{"formula": "tetragonal Ti₂PdSb₃", "sg": "P4̄m2", "case": "at the lattice parameters of Hf₂PdSb₃", "xc": "DFT-HSE06", "remark": "without LO-TO splitting", "highest-frequency Γ mode without LO–TO splitting [cm-1]": 188}
{"formula": "MgCdSeS", "sg": "I41md", "xc": "DFT-PBEsol", "ΔH_f [eV atom⁻¹]": -0.9}
{"formula": "hexagonal TiVS₂Te₂", "sg": "P6̄m2", "case": "at the lattice parameters of TiMoS₂Te₂", "xc": "DFT-HSE06", "net magnetization [μ_B/atom]": 0.2}
{"formula": "tetragonal MgNbPd₆", "sg": "P4/mmm", "xc": "DFT-PBEsol", "ΔH_f [eV atom⁻¹]": -0.5}
{"formula": "hexagonal HfGe", "sg": "P6₃/mmc", "case": "initially wurtzite", "xc": "RPA@r2SCAN", "total-energy difference E − E_Fm3̄m [meV per atom]": 368.6}
{"formula": "rhombohedral Li₂NaInCl₆", "sg": "R3", "case": "-2.4% isotropic strain within the (101̄0) plane", "xc": "CAM-B3LYP", "calculated E_g (direct) [eV]": 8.103, "strain energy [meV per atom]": 3.593, "average in-plane stress (tensile positive) [GPa]": -1.120}
{"formula": "NbCu2Al3", "sg": "P4/mmm", "xc": "TM", "ΔH_f [eV atom⁻¹]": -0.2}
{"formula": "hexagonal PdAg", "sg": "P6̄m2", "xc": "PET-OMAD-S (machine-learned potential)", "G_Hill [GPa]": 52.33, "modulus of elasticity (Hill average) [GPa]": 140.7, "elastic constant C11 [GPa]": 235.6, "elastic constant C12 [GPa]": 128.5, "elastic constant C13 [GPa]": 94.78, "elastic constant C33 [GPa]": 249.7}